We ran hybrid DFT (HSE06) on NiAu$_2$CuSn$_2$ (space group Immm) (ε_[001] = +0.75%, uniaxial) and found that its density of electronic states g(E) within roughly 0.2 eV on either side of the Fermi level is 0.312 states/eV per atom, its strain energy is 0.266 meV per atom and its uniaxial normal stress (compression negative) is 0.877 GPa. When LaScGa$_4$ (space group P6/mmm) is calculated with r²SCAN+SOC, the density of electronic states g(E) within roughly 0.2 eV on either side of the Fermi level is 0.573 states/eV per atom. When Hf$_2$MoSb (space group P4/mmm) is calculated with HSE12s, the density of electronic states g(E) within roughly 0.2 eV on either side of the Fermi level is 0.601 states/eV per atom and the ⟨v$_F$⟩ is 4.482 10⁵ m/s. When MoNiAl (space group P$\bar{6}$m2) is calculated with DFT-PBEsol, the density of electronic states g(E) within roughly 0.2 eV on either side of the Fermi level is 1.369 states/eV per atom, the ⟨v$_F$⟩ is 2.256 10⁵ m/s, the spin polarisation near the Fermi level is 6.07 %, the Voigt–Reuss–Hill shear modulus is 57.63 GPa, the VRH-averaged elastic modulus E is 157.5 GPa and the second-order elastic constant C$_{11}$ is 281.9 GPa. We ran DFT-PBEsol on TaRh$_2$Al (space group P4/mmm) and found that its density of electronic states g(E) within roughly 0.2 eV on either side of the Fermi level is 0.495 states/eV per atom, its ⟨v$_F$⟩ is 6.023 10⁵ m/s, its Voigt–Reuss–Hill shear modulus is 117.6 GPa, its VRH-averaged elastic modulus E is 302.8 GPa, its second-order elastic constant C$_{11}$ is 415.2 GPa and its second-order elastic constant C$_{12}$ is 127.9 GPa. We ran hybrid DFT (HSE06) on Zr2N (space group Pnnm) and found that its density of electronic states g(E) within roughly 0.2 eV on either side of the Fermi level is 0.354 states/eV per atom. We ran BLYP on VPt (space group Pm$\bar{3}$m) (using the VRu cell parameters) (remark: doubtful) and found that its density of electronic states g(E) within roughly 0.2 eV on either side of the Fermi level is 1.732 states/eV per atom, its ⟨v$_F$⟩ is 3.215 10⁵ m/s and its spin polarisation near the Fermi level is 38.46 %. When Zr$_4$CN$_3$ (space group R$\bar{3}$m) (+1.5% shear, axes [0001] and [1$\bar{1}$00]) is calculated with DFT (r2SCAN), the density of electronic states g(E) within roughly 0.2 eV on either side of the Fermi level is 0.295 states/eV per atom, the strain energy is 1.557 meV per atom and the shear stress σ$_s$ is 2.710 GPa. When MgNi$_5$ (space group Cmmm) is calculated with hybrid DFT (HSE06), the density of electronic states g(E) within roughly 0.2 eV on either side of the Fermi level is 0.326 states/eV per atom, the spin polarisation near the Fermi level is -35.89 % and the highest spin magnetic moment among all atomic sites is 0.863 μB. We ran hybrid DFT (HSE06) on PtZrSe$_3$Te (space group P3m1) and found that its density of electronic states g(E) within roughly 0.2 eV on either side of the Fermi level is 0.093 states/eV per atom. We ran DFT (LDA) on Mg$_3$Ir$_2$RhIn$_3$ (space group P$\bar{6}$2m) and found that its density of electronic states g(E) within roughly 0.2 eV on either side of the Fermi level is 0.457 states/eV per atom. When MoP$_2$ (space group C2/m) (under biaxial strain of +3% in the (001) plane, other dimensions fixed) is calculated with hybrid DFT (HSE06), the density of electronic states g(E) within roughly 0.2 eV on either side of the Fermi level is 0.164 states/eV per atom, the strain energy is 35.31 meV per atom and the average in-plane stress (tensile positive) is 12.24 GPa.